DD-PBE0 on HSE06 geometries gives a copper-on-titanium substitution (CuTi) in anatase titanium dioxide (charge -2, spin 1/2, about C2v symmetry, nucleus: Cu with 6 O at 1.95 to 2.32 Å, part of the defect and with the most spin) a spin-up minus spin-down electron count in the atom's Voronoi cell of 0.738 electrons.
RPBE//r2SCAN+rVV10 gives the reaction Zr* + F* + CH4(g) → Zr(CH3)* + HF(g) at a top Zr atom (originally bonded to already come out onto the surface, 6.4 Å from its site, and has 6 F) on ZrO2(-111) (monoclinic, fluorinated surface, 18.0 F/nm²) (rebuilt surface, 1.33 nm² simulation cell) (remark: not checked against measurements; includes a rearrangement of the surface; the surface has many rebuilt forms, and lower ones may exist; the surface is metastable, as it has a lower form) a reaction energy of the ligand's uptake of 4.38 eV.
transition-state theory on r2SCAN+rVV10 predicts that the reaction Si-O + HF → Si-F + H-O of one molecule with one Si-O bond in amorphous organosilicate dielectric (SiCOH) averaging 0.67 methyl groups per silicon atom (simulated as Si27C18O45H54) (at one 1.64 Å bond in a bridge with Si–O–Si angle 134°, chosen for an energetically low product, nearest neighbours 3 O and 1 C for the attacked Si and 2 Si for the leaving O) (remark: not checked against measurements; the glass is a bond-switching model; may be several orders of magnitude too high; no tunnelling or back reaction) has a log₁₀ k (k in s⁻¹, from the reactant complex, 25 °C) of -6.4 and a log10 of the number of reactions per bond per second at 25 °C when equilibrated with the gas at 1 bar of -7.2.
r²SCAN predicts that B at the Σ9 (114)[1-10] symmetric tilt grain boundary in bcc W (one solute atom per 0.85 nm²) (remark: not checked against measurements) has a free-surface segregation energy, ΔE_seg^FS, relative to interstitial solute in bulk W, for the lowest-energy site on either fracture surface (negative = segregation favored) of -3.85 eV.
DD-r2SCAN gives interstitial technetium (Tc_i) in diamond cubic silicon (energetically preferred configuration in each charge state) a donor level (+1/0) above Ev of 0.55 eV, a pressure coefficient of the (+1/0) transition level relative to the valence band maximum of -6 meV/GPa and a pressure coefficient of the (+1/0) transition level relative to the conduction band, as depth below the CBM of -11 meV/GPa.
rev-vdW-DF2 gives CHCHO on the (211) surface of rhodium a shortest interfacial C–Rh bond, adsorbate C to surface Rh of 2.06 Å, a shortest interfacial O–Rh bond, adsorbate O to surface Rh of 2.09 Å, a longest intra-adsorbate C-H bond length of 1.11 Å, an adsorbate C–C bond length of 1.42 Å and a C–O bond length in the adsorbate of 1.27 Å.
r²SCAN gives an O atom (bonded to 3 In and 1 Zn; 3.66 Å from the defect) at an O vacancy (charge 0; the missing O was bonded to 1 In and 3 Zn; nearest metals In at 1.5 Å, Zn at 2.0 Å, Zn at 2.1 Å, Zn at 2.2 Å and Ga at 3.9 Å) in amorphous InGaZnO4 (remark: not checked against measurements; a learned potential made the glass; with the core hole its sign may differ) an initial-state O 1s binding energy relative to the average for oxygen in the defect-free film of 0.15 eV and an initial-state contribution to the O 1s binding energy shift, referenced to the same atom with no defect present of 0.03 eV.
transition-state theory on optB88-vdW//r2SCAN+rVV10 gives Mo(CO)6 adsorbed on amorphous Si3N4 film surface with NH2 and NH site densities of 4.3 and 4.3 nm⁻², respectively (supercell area 1.16 nm², p_gas = 10 Pa) (remark: not checked against measurements; one patch of a glass that a learned potential made; the slab has a lower form) a common logarithm of the fraction of sites occupied by the intact molecule at equilibrium at 250 °C, disregarding reactions of -7.7.
DD-r2SCAN predicts that a tellurium-on-oxygen substitution (TeO) in beta-gallium oxide (space group C2/m) (3-fold Ga-coordinated O site, mean distance 1.91 Å, total magnetic moment 1 μB for q = +5 and 0 μB for q = +4) (remark: it has rearranged away from the named sites; one charge is never the lowest (negative U); the same atoms are lower as another defect; an unsure charge correction; the host also self-traps holes; such barriers missed their lab check, and real ones can be far lower) has a ΔEb for hole capture, q = +4 (classical, from potential energy curves along the configuration coordinate) of 0.03 eV and an activation barrier for capture of a hole at charge +4, Marcus model of 0.02 eV.
rev-vdW-DF2 gives an ordered monolayer of the carboxylic acid C7H6O2 (R-COOH → RCOO* + ½ H2, R = phenyl) on bare Cu(100) (remark: not checked against measurements; a small difference, which magnifies errors) a grafting energy per additional molecule between grafting densities of 3.94 and 4.51 nm⁻² (negative = favourable) of -1.3 eV and a grafting energy per additional molecule between grafting densities of 4.51 and 5.26 nm⁻² (negative = favourable) of -1.1 eV.
transition-state theory on HSE06-D3(BJ)//r2SCAN+rVV10 predicts that the reaction [C2H3O2]* + Hf(NO3)4 → NO3* + [C2H3O2]Hf(NO3)3 at a full inhibitor layer of acetic acid (bound by AcOH + OH* → C2H3O2* + H2O; 3.4 per nm²), less one molecule per cell, on a-SiO2 (4.1 OH/nm²) (supercell area 1.45 nm², p_gas = 10 Pa) (remark: not checked against measurements; one patch of a glass that a learned potential made; the slab has a lower form; with estimated vibrations) has a log10(r_net / s⁻¹) per site at 150 °C, competing reactions neglected of -15.1, a log10(r_net / s⁻¹) per site at 250 °C, competing reactions neglected of -12.8 and a log10(r_net / s⁻¹) per site at 350 °C, competing reactions neglected of -11.2.
ωB97X-D3(BJ) predicts that gaseous TiF2(NMe2)2 (name: bis(dimethylamido)difluorotitanium) has a N–Ti–N angle of 106 deg.
RPBE-D3//r2SCAN+rVV10 predicts that MoF6 adsorbed on bare rutile SnO2(110) (coverage 0.78 per nm², reacted: split into MoF5 (on O and Sn) and F (on Sn), 1 Mo-F bond opened) (remark: not checked against measurements; depends on the slab's thickness; other products may be lower) has an adsorption energy with surface reaction, referenced to the gas-phase molecule (exothermic negative) of -1.75 eV.
PBE0-D3(BJ) predicts that the gas-phase reaction AlCl2(NEt2) → AlHCl2 + EtN=CHMe has a modulus of the imaginary harmonic frequency of the transition structure of 548 cm^-1, a RTS(C-H) for bond breaking of 1.758 Å, a RTS(Al-N) for bond breaking of 1.914 Å and a forming Al-H bond length in the transition state of 1.681 Å.
HSE predicts that orthorhombic SrNi5P3 (space group Cmcm) (after r2SCAN structural relaxation, unit cell with a < c < b) has a ρλ along the a axis at constant λ of 16.1 ×10⁻¹⁶ Ω m², a (ρ₀λ)_b, constant mean free path of 34.7 ×10⁻¹⁶ Ω m², a product of bulk resistivity and electron mean free path for current along c, with constant mean free path of 23.7 ×10⁻¹⁶ Ω m² and a resistivity times electron mean free path (same λ for all states, from the directional mean of the conductivity) of 22.5 ×10⁻¹⁶ Ω m².
a collision-limit estimate on ωB97M(2)//PBE0-D3(BJ) with Lindemann falloff gives the gas-phase reaction MoBr4 → MoBr3 + Br (remark: not checked against measurements) a log10 of the upper-bound first-order rate constant (s⁻¹) at 300 °C under 100 Pa of N2 of -9.8.
r2SCAN-D4//ωB97X-D3(BJ) predicts that the gas-phase dissociative electron attachment e⁻ + Zr(NMe2)(OH)3 → Zr(OH)3 + NMe2⁻ (remark: not checked against measurements) has an Eth (thermochemical, 0 K) of 3.06 eV.
PBEsol on rescaled r2SCAN geometries gives a free-standing 0.68 nm thick (110) film of tetragonal molybdenum disilicide (space group I4/mmm) (slab of 3 atomic layers, ordered H adlayer (5.6 atoms/nm²) on the top surface, 300 K, transport along [1-1-1]) (remark: not checked against measurements) a Sharvin conductance per unit width of 3.66 G₀/nm, a ballistic electrical conductance divided by cross-section area of 0.419 ×10¹⁵ S/m², a ballistic conductance per unit area normalised by its bulk value of 2.69, a bulk-normalized conductivity (CRTA, same τ as bulk) of 1.67 and a G_bal/G_bal,clean along the same crystal direction of 0.683.
r²SCAN gives a free-standing 1.75 nm thick (100) film of cubic cobalt monosilicide (space group P2_13) (32 atomic layers, both surfaces Co/Si-terminated and cut 0.87 Å above the next Co/Si plane, T = 300 K, transport along the lower-conductivity in-plane <100> direction) (remark: not checked against measurements; magnetic here, unlike the bulk, perhaps spuriously; functionals differ widely on its moments) a G_ball/W (ΔEF = -0.2 eV) of 3.85 G₀/nm, a G_ball/W (ΔEF = -0.1 eV) of 3.46 G₀/nm, a G_ball/W (ΔEF = +0.1 eV) of 3.06 G₀/nm and a G_ball/W (ΔEF = +0.2 eV) of 3.47 G₀/nm.
r2SCAN+rVV10 gives pseudomorphic Os on bare MgO(100) (remark: this method missed its lab check on wetting) a formation energy per atom of monolayer 1 relative to the unstrained bulk metal (negative = wetting) of 4.35 eV, a film growth energy per atom for monolayer 2, referenced to the relaxed bulk metal of -0.92 eV, a film growth energy per atom for monolayer 3, referenced to the relaxed bulk metal of 1.18 eV, a difference in surface energy between the 1 ML-covered and clean substrate, film atoms referenced to the bulk metal of 7.93 J/m² and an Eb(1 ML) = (E_slab + N E_atom − EML/slab)/N of 4.21 eV.
r2SCAN+rVV10 gives the reaction Al(acnac)3* + 3 H* (on O) → Al vacancy holding 3 H + Al(acnac)3(g) (acnac = 4-iminopent-2-en-2-olate) at a top Al atom (originally bonded to 3 O) on clean surface of amorphous Al2O3 (periodic surface cell, 1.11 nm² in area) (remark: not checked against measurements; a state may be metastable; crowded by its periodic images; one patch of a glass that a learned potential made) an energy to desorb the etch product of 2.69 eV.
CCSD(T)//ωB97X-D3(BJ) gives OH⁻ formation from WF3(OH) by gas-phase DEA with loss of neutral WF3 (remark: not checked against measurements; a ground state's spin is unsure) an Eth (thermochemical, 0 K) of 2.82 eV.
a collision-limit estimate on ωB97M(2)//PBE0-D3(BJ) gives the gas-phase reaction Rh(MeCp)(C2H4)2 → Rh(MeCp)(C2H4) + C2H4 (remark: not checked against measurements) a common logarithm of an upper bound on the high-pressure-limit rate constant in s⁻¹ at 200 °C of -1.0, a common logarithm of an upper bound on the high-pressure-limit rate constant in s⁻¹ at 300 °C of 2.4 and a common logarithm of an upper bound on the high-pressure-limit rate constant in s⁻¹ at 400 °C of 4.7.
HSE gives N on O's site next to a vacancy of O in HfZrO4 (space group Pc) (polar orthorhombic phase, Hf and Zr in alternate (001) planes, charge 0, spin 1/2, on the O site with 1 Hf and 2 Zr at a mean 2.11 Å and the O site with 2 Hf and 2 Zr at a mean 2.19 Å, about C1 symmetry, nucleus: Zr with 6 O at 2.10 to 2.22 Å, with the most spin) a ⁹¹Zr quadrupole coupling constant CQ of -53.0 MHz, a η of 0.48, a spin-up minus spin-down electron count in the atom's Voronoi cell of 0.311 electrons, an integrated s spin density inside the atomic PAW sphere of 0.033 electrons, a p-orbital spin population in the atom's PAW sphere of 0.009 electrons and an integrated d spin density inside the atomic PAW sphere of 0.098 electrons.
r²SCAN predicts that Pca21-phase ZrO2 doped with 6.25% La and 3.12% Ce (cation-site basis) and containing 1.56% compensating O vacancies (O-site basis) (0 GPa, Zr29La2CeO63 quasirandom supercell, single configuration) (remark: not checked against measurements) has a lattice constant a of 5.319 Å, a b-axis lattice parameter of 5.112 Å and a unit-cell edge c of 5.164 Å.
RPBE predicts that S substituting for Ni at the coincidence interface of NiAl(110) with bcc Ta(110) (one impurity atom per 0.70 nm², near-coincidence match of 2:3 surface cells, in-plane rotation 0°, misfit accommodated by straining the tantalum 0.1% and 0.1%) (remark: not checked against measurements; an idealized interface, with no sites tried inside the Ta; the solute relaxes over 1 Å off that site) has a min E_seg vs. substitutional solute in bulk NiAl (E_seg < 0: segregation favored) of -2.11 eV.
HSE predicts that a vanadium-on-silicon substitution in 3C-silicon carbide (remark: less sure for a partly filled d or f shell; a lower state may be missing; this method missed its lab check) has a donor level (+1/0) above Ev of 1.20 eV, a donor ionization energy (+1/0) of 1.03 eV, an acceptor ionization energy (0/−1) of 2.06 eV and an acceptor level (0/−1) below Ec of 0.17 eV.
DD-RSH-CAM gives a tantalum-on-aluminum substitution (TaAl) in cubic aluminum antimonide (space group F-43m) (remark: spin-orbit coupling matters here, and is left out; less sure for a partly filled d or f shell; a charge may not be stable) an acceptor ionization energy (0/−1) of 1.53 eV, an acceptor level (0/−1) below Ec of 0.26 eV, a double acceptor level (−1/−2) above Ev of 1.71 eV and a double acceptor level (−1/−2) below Ec of 0.08 eV.
rev-vdW-DF2 gives CH3N(CH)CH3* dissociation to CH3N(C)CH3* + H* at the (0001) surface of cobalt a r(C···H) of the scissile bond in the transition structure of 1.40 Å, a modulus of the imaginary harmonic frequency of the transition structure on a rigid slab of 379 cm^-1 and a total net Bader charge of the adsorbed species in the TS geometry of -0.25 e.
PBE0-D3(BJ)//ωB97X-D3(BJ) gives the gas-phase DEA reaction e⁻ + SiBr → Si + Br⁻ (remark: not checked against measurements) an Eth (thermochemical, 0 K) of 0.54 eV.
LC-ωPBE-D3(BJ)/SMD//B3LYP-D4 predicts that the aqueous-phase reaction between SiHF2(GeH3) and H2O2 forming SiHF2(OGeH3) and H2O (1 molar in pure water, molecules treated as undissociated, explicit solvent omitted) (remark: checked against only a few measurements) has a ΔrG(25 °C) of -472.8 kJ mol⁻¹.
r2SCAN-D4//ωB97X-D3(BJ) gives the gas-phase dissociative ionization e⁻ + TaClBr → TaBr⁺ + Cl + 2 e⁻ (remark: not checked against measurements; a ground state's spin is unsure) an Eth (thermochemical, 0 K) of 12.52 eV.